First-principles data

hydroxylated monoclinic HfO2(-111) surface (2.3 terminal OH/nm², 2.3 bridging OH/nm²), Si atom (in C3H7Cl2Si; bonded to C and 2 Cl, and to O of the surface) of reacted Si(nPr)Cl3 (split into C3H7Cl2Si (on Hf and O) and Cl (on Hf)), coverage 0.76 per nm² by r²SCAN ΔSCF on r²SCAN+rVV10 geometries (remark: not checked against measurements; other products may be lower) -> core-level Si 2p3/2 binding-energy shift (relative to Si bonded to C and 3 Cl in gaseous Si(nPr)Cl3) -1.56 eV, initial-state part of the Si 2p3/2 shift (relative to Si bonded to C and 3 Cl in gaseous Si(nPr)Cl3) -0.61 eV, final-state (screening) part of the Si 2p3/2 shift (relative to Si bonded to C and 3 Cl in gaseous Si(nPr)Cl3) -0.95 eV
cubic BN (F-43m), oxygen incorporated on the nitrogen sublattice, charge +1, atom: N with 4 B at 1.53 to 1.58 Å, 2.5 Å from the defect by r²SCAN -> ground-state Bader charge of N -2.20 e, Δq_Bader(N) relative to the pristine bulk -0.01 e
Pt(111) (clean surface), reaction Mo(CO)6 → Mo(CO)5* + CO*, 1.07 nm² cell by r²SCAN+rVV10 (remark: this method missed its lab check on barriers; a lower, reacted state exists; its electronic state is in doubt) -> transition-state energy relative to the adsorbed state 0.06 eV
transition state 3 of the Si(GeH3)2(OH)-GeH3 + HF2⁻ reaction in water (Si–Ge scission pathway, cluster model of SiGe), 3 further explicit waters, etchant at 1 mol/L, associative path; at this point: H transfer by ωB97M-V/SMD//B3LYP-D4 -> partial charge on the central Si from IAO population analysis 1.17 e, leaving-germanium IAO charge -0.39 e